DFT results

With HISS, we obtain for Sc on Si's site next to interstitial C in 4H-SiC [P63mc] (on the quasi-cubic site of Si, net spin 0 μB at charge +1 and 1 μB at charge 0) a generalised configuration coordinate offset ΔQ between the +1 and 0 charge states of 1.90 amu^½ Å and a ΔR_max between charge states +1 and 0 of 0.23 Å.
With DFT (r2SCAN), we obtain for W on Hf's site next to interstitial H in HfZrO4 [Pc] (net spin 2 μB at charge +1 and 1 μB at charge 0, in a metastable form at charge 0) a generalised configuration coordinate offset ΔQ between the +1 and 0 charge states of 2.93 amu^½ Å and a ΔR_max between charge states +1 and 0 of 0.19 Å.
With DD-r2SCAN, we obtain for the (Li_Zn + N_O) complex in monoclinic InGaZnO4 [P2/m] (with its cations ordered, on the O site with 2 Ga + 2 Zn neighbours at a mean 2.03 Å, net spin 2 μB at charge +2 and 1 μB at charge +1, in a metastable form at charge +2) (remark: one charge is never the lowest (negative U)) a generalised configuration coordinate offset ΔQ between the +2 and +1 charge states of 4.64 amu^½ Å and a ΔR_max between charge states +2 and +1 of 0.39 Å.
Calculations on near-interface N_O in an a-Al2O3/a-InGaZnO4 stack (1.8 Å into the amorphous InGaZnO4 from interface 2, at a site bonded to 2 In + 2 Zn) with hybrid DFT (HSE06) (remark: one site in one model; a metastable level; includes a wider rearrangement of the stack; not converged with the cell's size; this method missed its lab check; includes rebonding) yield a mass-weighted structural difference between the equilibrium geometries in charge states +2 and +1 of 24.0 amu^½ Å.
Calculations on the (Al_Si + O_i) complex in diamond cubic Si [Fd-3m] (net spin 0 μB at charge +1 and 1 μB at charge 0) with hybrid DFT (HSE06) (remark: one charge is never the lowest (negative U)) yield a generalised configuration coordinate offset ΔQ between the +1 and 0 charge states of 6.39 amu^½ Å and a ΔR_max between charge states +1 and 0 of 0.63 Å.
Calculations on the (Ga_Si + Zr_Si) complex in low quartz (SiO2) (net spin 2 μB at charge +1 and 1 μB at charge 0, in a metastable form at charge +1) with hybrid DFT (HSE06) (remark: the same atoms are lower as another defect) yield a generalised configuration coordinate offset ΔQ between the +1 and 0 charge states of 2.62 amu^½ Å and a ΔR_max between charge states +1 and 0 of 0.22 Å.
Calculations on Tc_Zr in monoclinic ZrO2 [P21/c] (net spin 2 μB at charge -1 and 1 μB at charge -2) with hybrid DFT (HSE06) (remark: the spin is unsure) yield a generalised configuration coordinate offset ΔQ between the -1 and -2 charge states of 1.55 amu^½ Å and a ΔR_max between charge states -1 and -2 of 0.12 Å.